| Formula | Symmetry | Case | Theory | Remark | Result | expt. |
|---|---|---|---|---|---|---|
| HfTi2Al2 | P4/mbm | (100) surface, 3.7 Å film | DFT (PBEsol) | - | work function Φ 4.11 eV | - |
| Al4Ga3BN8 | #8 | neutral B_i center, pure-element reservoirs, 48-atom supercell | HSE06 hybrid DFT | - | E_form 3.74 eV | - |
| Zn9Zr2Y | #166 | - | r2SCAN meta-GGA | - | DOS within ~0.4 eV of EF 0.626 states/eV per atom | - |
| Cu3Au-type InPt3 (311) surface | - | film 6.0 angstroms in thickness | r2SCAN meta-GGA | - | calculated band-gap energy 0.00 eV | bulk InPt3 (Cu3Au type, Pm-3m): band gap = 0 eV (a metal, no gap) |
| AuMg2Ba (11-20) surface | #160 | film 4.8 angstroms in thickness | HSE06 hybrid DFT | doubtful: it includes the strain energy of another functional's geometry | surface energy per unit area 0.54 J m⁻² | - |
| CsRb3Zn2Sn2 | Pm | Ga substituting for Zn, 1 in 8 | HSE06 hybrid DFT | - | calculated largest energy gap near the Fermi level 0.302 eV; calculated HOMO-LUMO gap 0.302 eV; total spin magnetic moment of the cell 1 μ_B; maximum spin magnetic moment on a single atom 0.119 μ_B | - |
| GaCuZr (11-20) surface | #187 | film 10.4 angstroms in thickness | HISS | - | calculated band-gap energy 0.00 eV | - |
| SnAuZr6 | #200 | Cd_Sn center, substitution level 1/4 | r2SCAN meta-GGA | - | DOS within ~0.4 eV of EF 0.840 states/eV per atom | - |
| Nb3ZrMg4N8 | #166 | neutral V_N center (next to 3 Mg, 2 Nb and 1 Zr), pure-element reservoirs, 32-atom supercell | DFT (PBEsol) | - | E_form 3.11 eV | - |
| FeSi | #221 | Re_Fe center, substitution level 1/16 | r2SCAN+rVV10 | - | ΔE_sub 0.83 eV | - |
| Al3Ga3P4As2 | #115 | neutral Cu_i center, pure-element reservoirs, 24-atom supercell | AM05 | doubtful: it includes the strain energy of another functional's geometry | E_form 1.68 eV | - |
| MgTiNi4 | F-43m | neutral Mg vacancy, 24-atom cell | DFT-LDA | - | DOS within ~0.4 eV of EF 0.881 states/eV per atom | - |
| AuMn4C2As | #187 | - | DFT (PBEsol) | - | lowest optical phonon frequency at Γ (imaginary shown as negative) 73.63 cm-1 | - |
| In2Ir2Sr (100) surface | #129 | film 6.7 angstroms in thickness | TASK | - | DOS within ~0.2 eV of EF 0.467 states/eV per atom | - |
| HgCdBaCs2S4 | #8 | - | MGGAC | - | electron band mass 0.39 mₑ | - |
| Hf5Se4 (110) surface | #87 | film 21.9 angstroms in thickness | HSE12 | - | DOS within ~0.2 eV of EF 0.324 states/eV per atom | - |